DFT results

LiH2N, neutral Li vacancy in a sheet, 48-atom cell by r2SCAN meta-GGA (remark: doubtful: the result may have an error that comes from the set-up or the analysis) -> mean outward shift of the defect site's first shell of neighbours -0.239 Å
orthorhombic Bi8Zn3La4 (Fmm2), neutral vacant bismuth site (Va_Bi) (site 2 of 3), 30 atoms per supercell by DFT (PBEsol) -> mean outward shift of the defect site's first shell of neighbours -0.035 Å, largest shift of a host atom 0.181 Å
trigonal PtSeTe (P3m1), neutral vacant tellurium site (Va_Te) (site 1 of 5), 45 atoms per supercell by r²SCAN+D3(BJ) -> mean outward shift of the defect site's first shell of neighbours -0.016 Å, largest shift of a host atom 0.186 Å
monoclinic Ga2In2BAs5 (Cm), neutral vacant arsenic site (Va_As) (site 5 of 5), 50 atoms per supercell by r2SCAN meta-GGA -> mean outward shift of the defect site's first shell of neighbours -0.404 Å, largest shift of a host atom 0.545 Å
trigonal ordered PtS0.4Se0.6Te (P3m1), neutral vacant tellurium site (Va_Te) (site 1 of 5), 60 atoms per supercell by r²SCAN+D3(BJ) -> mean outward shift of the defect site's first shell of neighbours 0.076 Å, largest shift of a host atom 0.258 Å
Zr2WMo3 (R-3m), neutral W-on-Zr antisite, 24-atom cell by r2SCAN meta-GGA -> mean outward shift of the defect site's first shell of neighbours -0.022 Å, largest shift of a host atom 0.034 Å
Na3Ca3AlSb4 (P63mc), neutral Na vacancy, 44-atom cell by r2SCAN meta-GGA -> mean outward shift of the defect site's first shell of neighbours -0.065 Å, largest shift of a host atom 0.243 Å
tetragonal ZnRhIrTa (I-4m2), neutral vacant tantalum site (Va_Ta), 32 atoms per supercell by r2SCAN meta-GGA -> mean outward shift of the defect site's first shell of neighbours -0.030 Å, largest shift of a host atom 0.108 Å
Mg3Cd3Zn2Se8 (P-4), neutral Se vacancy (next to 2 Cd, 1 Mg and 1 Zn), 32-atom cell by r2SCAN meta-GGA -> mean outward shift of the defect site's first shell of neighbours -0.189 Å, largest shift of a host atom 0.811 Å
LaHfRh2 (P4/mmm), neutral Rh vacancy, 32-atom cell by r2SCAN meta-GGA -> mean outward shift of the defect site's first shell of neighbours -0.003 Å, largest shift of a host atom 0.150 Å
rhombohedral Ba3NaSbO6 (R-3c), neutral vacant barium site (Va_Ba), 44 atoms per supercell by r2SCAN meta-GGA -> mean outward shift of the defect site's first shell of neighbours 0.138 Å, largest shift of a host atom 0.209 Å
triclinic In2CaSr2As4 (P-1), neutral indium antisite on the arsenic site (In_As) (next to 1 Ca, 3 In and 3 Sr), 36 atoms per supercell by r2SCAN meta-GGA -> mean outward shift of the defect site's first shell of neighbours 0.025 Å, largest shift of a host atom 0.574 Å
hexagonal Al6Pt4Ca (P-6m2), neutral aluminum antisite on the platinum site (Al_Pt) (10-fold site), 66 atoms per supercell by r2SCAN meta-GGA -> mean outward shift of the defect site's first shell of neighbours 0.062 Å, largest shift of a host atom 0.164 Å
trigonal Ga3P2As (P3m1), neutral arsenic antisite on the gallium site (As_Ga) (site 4 of 6), 48 atoms per supercell by r2SCAN meta-GGA -> mean outward shift of the defect site's first shell of neighbours 0.123 Å, largest shift of a host atom 0.136 Å
rhombohedral ordered Sn0.5Ge0.125Si0.375 (R3m), neutral vacant silicon site (Va_Si) (next to 3 Ge and 1 Si), 32 atoms per supercell by DFT (PBEsol) -> mean outward shift of the defect site's first shell of neighbours -0.376 Å, largest shift of a host atom 0.819 Å
BiGaSe3 (P-1), neutral Se vacancy (next to 3 Bi), 30-atom cell by DFT (PBEsol) -> mean outward shift of the defect site's first shell of neighbours 0.004 Å, largest shift of a host atom 0.290 Å